First-principles data

MS2 predicts that Ta₈Al₂SiGe (#89) has a N(E) within ~0.4 eV of E_F of 0.610 states/eV per atom.
PBEsol gives TaAs₂ (#2) a N(E) within ~0.4 eV of E_F of 0.125 states/eV per atom and a highest Gamma-point phonon wavenumber of the calculated cell of 277.3 1/cm.
r2SCAN gives MgCr₂O₅ (#63) a N(E) within ~0.4 eV of E_F of 0.265 states/eV per atom, a near-E_F spin polarization of 100 % and a maximum local spin moment of 1.686 μB.
r2SCAN+D3(BJ) predicts that HfTa₂Pt₂S₁₀ (#12) (under biaxial strain of +0.75% in the (100) plane) has a N(E) within ~0.4 eV of E_F of 0.301 states/eV per atom, a total energy per atom referenced to zero strain of 0.982 meV per atom and an average in-plane normal stress (+ tensile, − compressive) of 0.986 GPa.